Computed values

Calculations on an O atom (bonded to 3 In and 1 Ga; 2.59 Å from the defect) at interstitial H (charge -1; as H on metal; nearest metals In at 1.9 Å, Ga at 2.4 Å, In at 2.6 Å, Ga at 2.9 Å and In at 3.0 Å) in amorphous In-Ga-O with In:Ga = 2:1 with HSE06 on r2SCAN geometries (remark: such values missed their lab check; a learned potential made the glass; usually not the lowest form at this charge) yield a C_Q(¹⁷O) of -3.84 MHz.

With r2SCAN+rVV10//rev-vdW-DF2, we obtain for CH4 adsorbed on Rh(111) already carrying 4.0 CHC adsorbates per square nanometre (slab cell with a surface area of 1.01 nm²) (remark: the same calculation in rev-vdW-DF2 missed its lab check on clean surfaces; the surface itself rearranges; the slab's lower magnetic state isn't used) an adsorption energy E_ads (negative = bound) of -0.27 eV and a coverage-induced change in adsorption energy from the clean surface (positive if weaker) of -0.06 eV.

Calculations on the reaction CH3N(CH2)NH2* → CH3N(CH)NH2* + H* on W(110) with optB88-vdW//rev-vdW-DF2 (remark: not checked against measurements) yield a ΔE_rxn (species adsorbed separately) of -0.66 eV.

Calculations on Ti substituting for Si at the Σ11 (113)[1-10] symmetric tilt grain boundary in fluorite CoSi2 (1.07 solute atoms per nm²) with r²SCAN yield a minimum Ti-Co distance of 2.35 Å, a minimum Ti-Si distance of 2.61 Å and a normal expansion relative to the clean grain boundary of 0.03 Å.

Calculations on a Zn atom (neighbours O at 1.89, 2.01, 2.02, 2.07 and 2.41 Å; nearest metal Zn at 2.72 Å; 4.25 Å from the defect) at an O vacancy (charge +1; the missing O was bonded to 2 Ga and 1 Zn; nearest metals Ga at 1.6 Å, Zn at 2.6 Å, Ga at 2.7 Å, Ga at 2.9 Å and Ga at 3.1 Å) in amorphous oxide with a metal composition of In:Ga:Zn = 1:2:1 with HSE06 on r2SCAN geometries (remark: a learned potential made the glass; this form is never the stable one in HSE06) yield a s-channel spin population in the atom's projector augmented-wave sphere of 0.002 electrons, an on-site p spin magnetisation within the PAW radius of 0.001 electrons and a d-orbital spin population in the atom's PAW sphere of 0.001 electrons.

With LC-ωPBE-D3(BJ)/SMD//B3LYP-D4, we obtain for the aqueous cleavage of the Nb-N bond of NbO(OH)2-NHNbO(OH)2 (a cluster model of the oxidised surface of a nitride of Nb) by F⁻ (3 further explicit waters, etchant at 1 mol/L, a path on which the metal first binds the new group) (remark: this method missed its lab check; the change with temperature is unreliable; the vibrations don't confirm a saddle; the metal has fewer neighbors than in many solids, so may react far more easily than its film; the metal may hold too few waters; ωB97M-V's barriers on metals are below measured ones; forms with a further bridge, which can be much lower, were left out) a log10 of the Eyring rate constant per bond (s⁻¹) at 80 °C and 1 M etchant of 4.8.

Calculations on gaseous MoCp(allyl) (name: (allyl)(cyclopentadienyl)molybdenum) with ωB97M-V without VV10//ωB97X-D3(BJ) (remark: a ground state's spin is unsure) yield a μ of 1.74 D.

With HSE, we obtain for an O_As center in cubic GaAs (charge 0, spin 1/2, about C3v symmetry, nucleus: As with 4 Ga at 2.45 to 2.51 Å, 4.57 Å from the atom with the most spin, mean of 6 alike) (remark: this charge is never the stable one; the isotropic part lacks core polarization; in a test radical the isotropic part was over 25% off the all-electron value) an isotropic hyperfine coupling to arsenic-75 of 3.59 MHz and a ⁷⁵As dipolar hyperfine coupling A_dip (A∥ = A_iso + 2A_dip) of 2.04 MHz.